DFT results

C14H12ClCuN2O4 [C2/c] / r2SCAN+rVV10 shifted to the HSE06 gap / theoretical excess of the optical onset over the energy gap: 0.21 eV / direct absorption edge (α = 10 μm⁻¹): 3.23 eV / 589 nm absorption coefficient due to k-conserving transitions: 0.00 per μm / ideal solar cell efficiency η (thickness L = 0.5 μm, direct absorption): 10.0 %
Ca1 Cr1 La1 Mn1 O6 [Pc] / r2SCAN+U shifted to the HSE06 gap / theoretical excess of the optical onset over the energy gap: 0.96 eV / direct absorption edge (α = 10 μm⁻¹): 3.79 eV / 589 nm absorption coefficient due to k-conserving transitions: 0.00 per μm / ideal solar cell efficiency η (thickness L = 0.5 μm, direct absorption): 1.0 %
O12 Pm5 Re2 [C2/m] / r2SCAN shifted to the HSE06 gap (remark: 4f levels left out) / theoretical excess of the optical onset over the energy gap: 0.13 eV / direct absorption edge (α = 10 μm⁻¹): 1.31 eV / 589 nm absorption coefficient due to k-conserving transitions: 4.4 per μm / ideal solar cell efficiency η (thickness L = 0.5 μm, direct absorption): 18.9 %
Ba2Ag2CuMgF14 [C2/c] / r2SCAN shifted to the HSE06 gap / theoretical excess of the optical onset over the energy gap: 0.00 eV / direct absorption edge (α = 10 μm⁻¹): 0.68 eV / 589 nm absorption coefficient due to k-conserving transitions: 1.7 per μm / ideal solar cell efficiency η (thickness L = 0.5 μm, direct absorption): 18.9 %
P2 Tl1 [P2_1/c] / r2SCAN shifted to the HSE06 gap+SOC / theoretical excess of the optical onset over the energy gap: 0.37 eV / direct absorption edge (α = 10 μm⁻¹): 1.70 eV / 589 nm absorption coefficient due to k-conserving transitions: 24 per μm / ideal solar cell efficiency η (thickness L = 0.5 μm, direct absorption): 11.7 %
Cs1 Ge1 P1 [P6_3mc] / r2SCAN+rVV10 shifted to the HSE06 gap / theoretical excess of the optical onset over the energy gap: 0.39 eV / direct absorption edge (α = 10 μm⁻¹): 2.25 eV / 589 nm absorption coefficient due to k-conserving transitions: 7.4 per μm / ideal solar cell efficiency η (thickness L = 0.5 μm, direct absorption): 17.8 %
As3 Li1 Zn4 [R-3m] / r2SCAN shifted to the HSE06 gap / theoretical excess of the optical onset over the energy gap: 1.05 eV / direct absorption edge (α = 10 μm⁻¹): 1.96 eV / 589 nm absorption coefficient due to k-conserving transitions: 18 per μm / ideal solar cell efficiency η (thickness L = 0.5 μm, direct absorption): 12.1 %
Li1 S6 Tl3 Zr2 [C2/m] / r2SCAN shifted to the HSE06 gap / theoretical excess of the optical onset over the energy gap: 0.75 eV / direct absorption edge (α = 10 μm⁻¹): 2.74 eV / 589 nm absorption coefficient due to k-conserving transitions: 0.15 per μm / ideal solar cell efficiency η (thickness L = 0.5 μm, direct absorption): 11.3 %
Ag1 Eu1 Te3 Y1 [Cmcm] / r2SCAN+rVV10 shifted to the HSE06 gap / theoretical excess of the optical onset over the energy gap: 0.23 eV / direct absorption edge (α = 10 μm⁻¹): 3.25 eV / 589 nm absorption coefficient due to k-conserving transitions: 5.2 per μm / ideal solar cell efficiency η (thickness L = 0.5 μm, direct absorption): 26.3 %
Ag1 Ba2 O6 Os1 [I4/m] / r2SCAN shifted to the HSE06 gap / theoretical excess of the optical onset over the energy gap: 0.02 eV / direct absorption edge (α = 10 μm⁻¹): 1.24 eV / 589 nm absorption coefficient due to k-conserving transitions: 29 per μm / ideal solar cell efficiency η (thickness L = 0.5 μm, direct absorption): 32.3 %
Ce1 P8 Sr4 Th3 [R-3m] / r2SCAN+rVV10 shifted to the HSE06 gap / theoretical excess of the optical onset over the energy gap: 0.17 eV / direct absorption edge (α = 10 μm⁻¹): 1.29 eV / 589 nm absorption coefficient due to k-conserving transitions: 24 per μm / ideal solar cell efficiency η (thickness L = 0.5 μm, direct absorption): 27.3 %
Au1 Ca2 N1 [R3m] / r2SCAN shifted to the HSE06 gap / theoretical excess of the optical onset over the energy gap: 0.18 eV / direct absorption edge (α = 10 μm⁻¹): 1.54 eV / 589 nm absorption coefficient due to k-conserving transitions: 37 per μm / ideal solar cell efficiency η (thickness L = 0.5 μm, direct absorption): 26.5 %
Cu4(PO4)3 [P-1] / r2SCAN shifted to the HSE06 gap / theoretical excess of the optical onset over the energy gap: 0.00 eV / direct absorption edge (α = 10 μm⁻¹): 1.62 eV / 589 nm absorption coefficient due to k-conserving transitions: 17 per μm / ideal solar cell efficiency η (thickness L = 0.5 μm, direct absorption): 31.5 %
Cs2 Ir1 O6 Pd1 [P-3m1] / r2SCAN shifted to the HSE06 gap / theoretical excess of the optical onset over the energy gap: 0.08 eV / direct absorption edge (α = 10 μm⁻¹): 2.22 eV / 589 nm absorption coefficient due to k-conserving transitions: 0.00 per μm / ideal solar cell efficiency η (thickness L = 0.5 μm, direct absorption): 14.1 %
Ag1 Hf1 In1 S4 [Imma] / r2SCAN shifted to the HSE06 gap / theoretical excess of the optical onset over the energy gap: 0.23 eV / direct absorption edge (α = 10 μm⁻¹): 2.56 eV / 589 nm absorption coefficient due to k-conserving transitions: 2.1 per μm / ideal solar cell efficiency η (thickness L = 0.5 μm, direct absorption): 24.2 %
Cr2 K2 Se6 U1 [C2/m] / r2SCAN+rVV10 shifted to the HSE06 gap / theoretical excess of the optical onset over the energy gap: 0.31 eV / direct absorption edge (α = 10 μm⁻¹): 2.65 eV / 589 nm absorption coefficient due to k-conserving transitions: 3.0 per μm / ideal solar cell efficiency η (thickness L = 0.5 μm, direct absorption): 19.8 %